Simulation summary

According to DFT (r2SCAN), a Ga atom (bonded to 4 O; 3.18 Å from the defect) at interstitial H (charge -1; as H on metal; nearest metals In at 1.8 Å, In at 2.8 Å, Zn at 2.9 Å, Ga at 3.2 Å and In at 3.2 Å) in a-In–Ga–Zn–O with cation ratio In:Ga:Zn = 10:1:1 (remark: such values missed their lab check; a learned potential made the glass; usually not the lowest form at this charge; includes a lasting rearrangement of the glass) has a ⁷¹Ga QCC (C_Q) of -10.3 MHz and an electric-field-gradient (EFG) asymmetry η of 0.80. At the BEEF-vdW on rev-vdW-DF2 geometries level, an ordered monolayer of the carboxylic acid C9H18O2 (R-COOH → RCOO* + ½ H2, R = octyl) on bare NiAl(110) (remark: not checked against measurements; a small difference, which magnifies errors) shows a ΔE per added molecule (3.46 → 4.33 molecules/nm², ΔE < 0 favorable) of -2.0 eV. According to DFT (r2SCAN), an N vacancy with added O near the interface of Al2O3 on GaN(0001) (0.9 Å into the GaN from interface 2, the N face, (000-1), of GaN against Al2O3) (remark: one site in one model; not checked against measurements) has an energy of reaction for passivation, with the atomic chemical potential fixed by O$_{2}$ molecules and E$_{F}$ at the centre of the GaN band gap (negative if energy is released) of -5.08 eV and a passivation reaction energy (negative if exothermic) from H2O, releasing H2 (Fermi level at mid-gap of GaN) of -2.59 eV. At the RPBE on r2SCAN geometries level, Sn-for-Ru substitution in amorphous Ru$_{46}$W$_{28}$N$_{26}$ (averaged over sites) (remark: not checked against measurements; a learned potential made the glass; some hops end in hardly any well; only 1 site gave a value; sites were chosen for an easy hop of the host's atom) shows an E$_{m}$ (hop into adjacent Ru vacancy) of 0.09 eV and a difference in vacancy-mediated diffusion activation energy from Ru self-diffusion, taken as barrier difference less vacancy binding energy of -1.80 eV. According to G0W0@ωB97X-D3(BJ)//ωB97X-D3(BJ), gaseous triaz (name: the neutral radical of the 1,3-diisopropyltriazenido ligand) (remark: not checked against measurements) has a binding energy of the occupied level numbered 1 from the HOMO, degenerate sets counted once of 8.4 eV, a binding energy of the occupied level numbered 2 from the HOMO, degenerate sets counted once of 9.1 eV, a binding energy of the occupied level numbered 3 from the HOMO, degenerate sets counted once of 9.5 eV, a binding energy of the occupied level numbered 4 from the HOMO, degenerate sets counted once of 10.0 eV, a binding energy of the occupied level numbered 5 from the HOMO, degenerate sets counted once of 10.9 eV and a binding energy of the occupied level numbered 6 from the HOMO, degenerate sets counted once of 12.3 eV. According to DD-PBE0 on HSE06 geometries, a hafnium monovacancy adjacent to a silicon-on-hafnium antisite defect in hafnon (HfSiO$_{4}$) (charge -1, spin 1/2, about C1 symmetry, nucleus: O with 1 Si at 1.63 Å and 2 Hf at 2.11 to 2.32 Å, 2.78 Å from the atom with the most spin) has an isotropic hyperfine parameter a for ¹⁷O of -5.32 MHz, an electron–nuclear dipolar coupling constant T for ¹⁷O (A∥ = A$_{iso}$ + 2T) of -4.67 MHz, a ¹⁷O quadrupole coupling constant of 2.97 MHz and a Voronoi spin population of the atom of 0.024 electrons. At the DFT (r2SCAN) level, a regular Al-O bond near the interface of Al2SiO5 on GaN(0001) (1.4 Å into the amorphous Al2SiO5 from interface 1, the Ga face, (0001), of GaN against Al2SiO5, total charge 0, reaction: Al-O + H2 → Al-H + H-O) (remark: one path at one site in one model; the bonds that change differ from those named; not checked against measurements) shows a forward activation energy of 2.62 eV, a reverse barrier of 0.58 eV and a reaction energy of 2.04 eV. According to hybrid DFT (HSE06), a near-interface Ge vacancy in HfO$_{2}$/Ge(001) (interface 1: upper (001) face of Ge next to HfO$_{2}$, distance into Ge: 1.8 Å, site coordination: 4 Ge) (remark: one site in one model; the defect moves or rebonds away from this site; this method missed its lab check) has an isotropic Ge-73 hyperfine coupling constant of the atom with the largest spin density, charge state +3 of -177.7 MHz. At the r2SCAN+rVV10 level, the band of the rock of CH3 bonded to Mo and Si (the 3rd highest in wavenumber of 3 such; one mode per cell) at the reacting site before the step Cl* + SiMe3* → SiMe3Cl (earlier: SiMe3Cl dissociates at its bond to Cl) on bare Mo(110) (1.1 nm² cell) (remark: not checked against measurements) shows a surface-normal component of the infrared intensity per cell of 0.0 km/mol. According to TASK on r2SCAN geometries, diamond (Fd-3m) with Bi on 1.56% of the C sites (2.8×10²¹ cm⁻³) (periodic array of neutral dopants, at the undoped r2SCAN lattice, no spin-orbit coupling) (remark: not checked against measurements; its carriers are neither clearly free nor bound) has an energy shift on doping of the lowest component of the split conduction band minimum of -0.257 eV, a spectral weight carried by the lowest level arising from the conduction-band-edge splitting of 40 %, an energy of the second-lowest split conduction-band-edge level in the doped crystal relative to the undoped edge of -0.172 eV and a spectral weight of the second-lowest CBM-derived level of 45 %. According to rev-vdW-DF2, an ordered monolayer of the carboxylic acid C5H10O2 (R-COOH → RCOO* + ½ H2, R = butyl) on bare tetragonal W2N(001), of the β-Mo2N type (5.46 molecules per nm², 1 per cell) has a total number of gauche linkages in the tails of 0 per cell, an avg. no. of bonds to substrate of 2 per molecule and a bond length ⟨r(O_mol–W_surf)⟩ of 2.10 Å. At the r2SCAN+rVV10 level, perovskite-type BaTiO$_{3}$ ((001) thin film with in-plane lattice fixed to that of LaNiO$_{3}$, P4mm structure, pseudocubic frame with a ≤ b) (remark: not checked against measurements) shows an a of 3.806 Å, a cell length b of 3.806 Å, a cell parameter along the c axis of 4.429 Å, a V/f.u. of 64.15 Å3 and an average inter-octahedral bond angle at the shared anions of 168.0 deg. At the HSE06 on r2SCAN geometries level, an O atom (bonded to 1 In and 2 Ga; 3.91 Å from the defect) at interstitial H (charge +1; as a hydroxyl; nearest metals Ga at 2.4 Å, Zn at 2.4 Å, Zn at 2.6 Å, In at 2.6 Å and In at 2.7 Å) in a-In–Ga–Zn–O with cation ratio In:Ga:Zn = 3:2:1 (remark: such values missed their lab check; a learned potential made the glass) shows a ¹⁷O quadrupolar coupling constant C_Q of 4.74 MHz. According to PBEsol + non-self-consistent spin-orbit coupling on rescaled r2SCAN geometries, a free-standing 2.48 nm thick (010) film of ZrSi2 (Cmcm) (16 atomic layers, both faces Si-terminated and cut 2.14 Å above the next Zr layer) has a density of states at the Fermi level of 0.379 states/(eV atom). At the hybrid DFT (HSE06) level, a rhodium-on-zinc substitution in MgZn$_{3}$Se$_{4}$ (P$\bar{4}$3m) (atomically ordered alloy) shows a zero-phonon line (ZPL) for hole capture at q = -1 of 2.07 eV, a Franck–Condon shift for hole capture at charge -1 of 0.37 eV, an average phonon energy for hole capture in charge state -1 of 20 meV, a lower bound on the Huang–Rhys factor S for hole capture in charge state -1 of 18.3, a classical activation barrier to radiationless hole capture at a centre of charge -1 of 1.96 eV and a luminescence band maximum for radiative capture of a hole by the defect with charge -1 of 1.70 eV. According to ωB97X-D3(BJ), gaseous Co(iPr-amd)2⁺ (triplet, cation of: bis(N,N'-diisopropylacetamidinato)cobalt) has a zero-point vibrational energy of 13.465 eV.